DFT results

[DFT-r2SCAN] KCaZrTaO6 [F-43m, no. 216], P = 8 GPa: cell length a = 8.012 angstrom, ρ = 5.777 g/cm³, mean nearest-neighbour distance = 2.143 angstrom, smallest first-neighbour distance of calcium = 2.833 angstrom, distance from calcium to the furthest atom in its first coordination sphere = 2.833 angstrom, change in cell volume = -3.889 %
[DFT-PBE] Pd3PtAl3Ge [R3, no. 146]: DOS near E_F (about ±0.2 eV) = 0.236 states/eV per atom
[PET-OMAD-S (machine-learned potential)] Pd2PtCo3O6 [C2/m], at 5 GPa: mean atomic volume = 9.8 Å^3/atom
[DFT-HSE06] zinc-blende SiGe: theoretical lowest direct bandgap = 2.509 eV